DFT results

Calculations on SiTe2 (I-42d) with DFT-PBEsol yield an isotropic shear modulus μ (Hill approximation) of 9.71 GPa, a Young's modulus (Voigt–Reuss–Hill average) of 24.51 GPa, an elastic constant C11 of 35.47 GPa, an elastic constant C12 of -2.46 GPa and an elastic constant C13 of 18.62 GPa.
Calculations on Nb3Mo3AgAl (Pmm2) with PET-OMat-S (machine-learned potential) yield an isotropic shear modulus μ (Hill approximation) of 50.14 GPa, a Young's modulus (Voigt–Reuss–Hill average) of 136.8 GPa, a Poisson's ratio (Voigt–Reuss–Hill average) of 0.364, a vL (polycrystal) of 5.210 km s⁻¹, a shear sound speed (polycrystalline) of 2.408 km s⁻¹ and an elastic Debye temperature θD of 315.1 K.